DFT results

## Al in Fm-3m, (111) cleavage through a layer of interstitial N, nitrogen sheet concentration 3.63/nm², equivalent to 1 in every 4 primitive planar cells, neutral supercell, split at an interlayer distance of 2.30 Å
RPBE on rescaled r2SCAN geometries results
remark: not checked against measurements
change in rigid work of separation per N atom relative to the pure crystal: -0.30 eV
σ_max of the rigid traction–separation curve (estimated at the r²SCAN peak position): 12.2 GPa
relative change in peak traction compared with the pure crystal, estimated at the r2SCAN peak opening: 13.1 %

## Ru in P63/mmc, cleavage through a sheet of interstitial N in the (0001) plane, 3.95 N per nm² or 1 per 4 primitive cells of the plane, neutral cell, cut between atomic planes 2.13 Å apart
PBEsol on rescaled r2SCAN geometries results
remark: not checked against measurements
change in rigid work of separation per N atom relative to the pure crystal: -1.89 eV
σ_max of the rigid traction–separation curve (estimated at the r²SCAN peak position): 40.2 GPa
relative change in peak traction compared with the pure crystal, estimated at the r2SCAN peak opening: -4.4 %